{"compound": "silicon ditelluride", "space_group": "P-3m1, No. 164", "system": "(01-13) face", "method": "vdW-DF-cx", "work function [eV]": 4.82}
{"compound": "AgCu2TaTe2S2", "space_group": "P222, No. 16", "method": "r²SCAN", "formation energy [eV/atom]": -0.50}
{"compound": "Mn2Fe7Si3", "space_group": "P3m1, No. 156", "system": "(0001) face", "method": "r²SCAN", "surface energy [J m⁻²]": 2.11}
{"compound": "SrCa3LaYHf8Cu3Te6", "space_group": "I4/mmm, No. 139", "method": "r²SCAN", "incompressibility [GPa]": 64}
{"compound": "tetragonal scheelite bismuth vanadium tetraoxide", "system": "(0 0 1) face", "method": "r²SCAN+rVV10", "surface energy [J m⁻²]": 0.63}
{"compound": "LaO(O2)", "space_group": "P-4m2, No. 115", "system": "(0 0 1) face", "method": "r²SCAN", "VBM depth below vacuum [eV]": 5.37}
{"compound": "LiWO2", "space_group": "P-1", "system": "(001) surface", "method": "r²SCAN", "remark": "may be polar", "surface energy [J m⁻²]": 1.11}
{"compound": "CdF2·2H2O", "space_group": "I-4m2, No. 119", "system": "scheme: MBD-FI, parts: layers", "method": "HSE06 without dispersion (on r²SCAN+rVV10's structures)", "exfoliation energy per unit area from dispersion-uncorrected HSE06 [meV/Å²]": 74.6}
{"compound": "Na2Sn2W3O12", "space_group": "I213", "system": "(100) surface", "method": "r²SCAN", "VBM depth below vacuum [eV]": 6.08}
{"compound": "Os2Be2SiPH", "space_group": "P1, No. 1", "method": "r²SCAN", "V/N [Å³ per atom]": 10.2}
{"compound": "VBO4", "space_group": "I-4, No. 82", "method": "G0W0 from r²SCAN", "calculated QP gap at the G0W0 level [eV]": 5.33}
{"compound": "Rb3Sc8S12", "space_group": "P-3m1, No. 164", "system": "(01-12) face", "method": "r²SCAN", "surface energy [J m⁻²]": 0.51}
{"compound": "pyrite-type CdS2", "space_group": "Pa-3, No. 205", "method": "G0W0 from r²SCAN (with r²SCAN's spin-orbit coupling added)", "calculated lowest direct energy gap at the G0W0 level including spin–orbit interaction [eV]": 2.66, "calculated ΔEg (direct minus fundamental, SOC-corrected G0W0) [eV]": 0.23}
{"compound": "Al3AsS3", "space_group": "P3m1", "method": "HSE06", "remark": "or more", "HSE06 hole effective mass along the heaviest direction [m₀]": 50}
{"compound": "SrCa3Mn8O16", "space_group": "Pm, No. 6", "method": "r²SCAN+U, Reuss's bound at 300 K", "KR (300 K, r2SCAN+U) [GPa]": 114.1}
{"compound": "Li3Ca2PN4", "space_group": "P21/m", "method": "r²SCAN", "incompressibility [GPa]": 91}
{"compound": "CsTi12Mo3C12O6", "space_group": "P-62m, No. 189", "method": "r²SCAN", "decomposition energy (negative if stable) [meV per atom]": 21, "Fermi-level density of states [per eV per atom]": 0.25}
{"compound": "IrOsSbTeS2", "space_group": "Pca2_1, No. 29", "system": "(0 0 1) face", "method": "r²SCAN+rVV10", "remark": "may be polar", "surface energy [J m⁻²]": 1.47}
{"compound": "CuAl2-type Ta2Ni", "space_group": "I4/mcm", "method": "r²SCAN", "formation energy [eV/atom]": -0.25}
{"compound": "ordered InAs0.125P0.875", "space_group": "Pm, No. 6", "system": "H_i", "method": "r²SCAN+rVV10, against HSE06's band edges", "donor depth below Ec [eV]": 0.25, "energy of the defect's acceptor level (E_VBM = 0) [eV]": 1.04, "depth ΔE of the deepest defect level from the closer of Ec and Ev [eV]": 0.25, "formation energy of interstitial H⁺ with the Fermi level at the valence band maximum [eV]": 0.98}
{"compound": "Y4Si2O7S3", "space_group": "I4_1/amd, No. 141", "method": "r²SCAN", "ρ [g/cm³]": 4.43, "decomposition energy (negative if stable) [meV per atom]": -3, "cohesion energy [eV/atom]": 6.58, "experiment": "Y4Si2O7S3 (phase not stated): density = 4.451 g/cm³ (100 K, X-ray density)"}
{"compound": "Ra2MnO3", "space_group": "Pnma, No. 62", "method": "r²SCAN+U", "incompressibility [GPa]": 73}
{"compound": "LaBi11W4Te4O42", "space_group": "P1, No. 1", "method": "r²SCAN+U", "V/N [Å³ per atom]": 13.4}
{"compound": "ScHf8TiN12", "space_group": "C2/m, No. 12", "system": "(1 3 2) face, slab: large", "method": "RPBE", "RPBE-calculated hydrogen adsorption energy ΔE_H* [eV]": -0.12}